With PBEsol on HSE06 geometries, we obtain for Al on Si's site next to B on Si's site in diamond cubic Si [Fd-3m] (charge -1, spin 1/2, about C3v symmetry, nucleus: Si with 4 Si at 2.36 to 2.37 Å, 5.75 Å from the atom with the most spin, mean of 3 alike) (remark: probably depends on the cell's size; the isotropic part lacks core polarization) an A_iso(²⁹Si) of -3.06 MHz and an axial component b of the ²⁹Si hyperfine tensor (A∥ = a + 2b) of -1.29 MHz.